r²SCAN run on NaGaTe2 [I-42d] finished: electronic contribution to the dielectric constant from r2SCAN = 6.15
r²SCAN run on tetragonal Rb₂CaH₄ [I4/mmm] finished: electronic contribution to the dielectric constant from r2SCAN = 2.81